Calculated properties

With harmonic transition-state theory on rev-vdW-DF2, we obtain for the reaction MoCp(CO)2(NO)* → MoCp(CO)(NO)* + CO* on Mo(110) precovered with 1.7 (Cp) per nm² (1.75 nm² cell) (remark: this method missed its lab check on clean surfaces' barriers; may be too fast, as any rise to the separated fragments isn't counted) a common logarithm of the reaction probability per surface collision from the gas phase at 300 °C, layer blocking not included of 0.0. With harmonic transition-state theory on RPBE//rev-vdW-DF2, we obtain for the bond-breaking step that turns adsorbed AlH$_{2}$(CH$_{3}$) into adsorbed AlH(CH$_{3}$) plus hydrogen adatom on Al/Ir-terminated IrAl(110) a common logarithm of the reaction probability per molecule striking the surface from the gas at 300 °C of 0.0.